1. LiSc₄Co₂ (R3̄m): PET-OMat-S (machine-learned potential) (remark: without LO-TO splitting) top zone-centre optical mode 418 cm⁻¹
2. TiPtSi₂ (Pmmm): PET-MAD-S 1.6 (machine-learned potential) (remark: doubtful: it relaxed to a cell whose proportions differ from the given one's by over 8%; without LO-TO splitting) top zone-centre optical mode 333 cm⁻¹